formula  symmetry  case  theory  remark  net magnetization [Bohr magnetons per atom]  experiment
L10 FeNi (110)  -  t$_{film}$ = 5.2 Å  DFT-PBE  -  1.8  -
face-centered cubic Co (001)  -  t$_{film}$ = 8.8 Å  PW91  -  1.7  -
Nb$_2$FeAlBa$_4$O$_{12}$  Amm2, no. 38  -  DFT-PBE  -  0.3  -
Mn$_2$CrO$_6$  Cmce, no. 64  atomically thin sheet, 1 ML  LDA+U  -  0.9  -
Cu3Au-type Zn$_3$Mn (111)  -  t$_{film}$ = 4.4 Å  DFT-PBEsol  not the ground state  0.8  -
B2 CoFe  Pm$\bar{3}$m, no. 221  -  revPBE  -  2.3  saturation moment per atom 2.5 μB (0 K)
NiPt$_2$Fe (110)  Pmmm, no. 47  t$_{film}$ = 4.3 Å  DFT-PBEsol  -  1.2  -
NiFe$_2$ (10$\bar{1}$0)  P$\bar{3}$m1, no. 164  t$_{film}$ = 10.5 Å  DFT-PBEsol  -  2.0  -